Within r²SCAN+rVV10, Zr(NEtMe)4 adsorbed on Si(100)-(2×1), with one NH2 and one H on each dimer, and every NH2 on the same side of the row (molecular adsorption, coverage 0.42 nm⁻²) is found to have a deformation energy of the substrate of 0.21 eV, an adsorbate contribution to the deformation energy of 0.56 eV, an adsorbate-surface interaction energy relative to the deformed fragments of -1.72 eV and an E_ads,nl (nonlocal dispersion part of the adsorption energy) of -0.71 eV.

Within r²SCAN+rVV10, acetic acid adsorbed on bare anatase TiO2(001) (molecular adsorption, coverage 0.78 nm⁻²) (remark: the real surface's reconstruction is left out; the surface is metastable, as it has a lower form; at best metastable, as a reacted form is lower in r2SCAN+rVV10; a bond of the surface opens) is found to have a deformation energy of the substrate of 1.65 eV, an adsorbate contribution to the deformation energy of 2.64 eV, an adsorbate-surface interaction energy relative to the deformed fragments of -6.46 eV and an E_ads,nl (nonlocal dispersion part of the adsorption energy) of -0.23 eV.